First-principles data

Compound & System & Theory & Remark & Harmonic vibrational frequency [cm^-1] \\
\hline
alpha-cristobalite SiO2 (101) surface carrying 4.9 × 10¹⁴ single silanols/cm² & band of the bend of OH bonded to Si (mixed with the Si-O stretch of OH bonded to Si; one mode per cell) at the reacting site after the step O-MoCl4* + H2S → O-MoCl3(SH)* + HCl (earlier: MoCl5 binds at O-H and loses Cl as HCl), computational cell 1.6 nm² in area & PBEsol & such values missed their lab check in r2SCAN+rVV10; the product may have lower forms & 986 \\